1. BN (F-43m), Mn$_\text{B}$, charge +2, spin 1, about Td symmetry: HSE06 net spin on all the B atoms 0.16 electrons, net spin on all the Mn atoms 2.25 electrons, net spin on all the N atoms -0.41 electrons